DFT results

| formula | symmetry | functional | formation energy [eV per atom] | lab value |
|---|---|---|---|---|
| anatase hafnium(IV) oxide | #141 | PBE0 | -3.6 | HfO2 (phase not stated): formation enthalpy -271 kcal/mol (298 K) |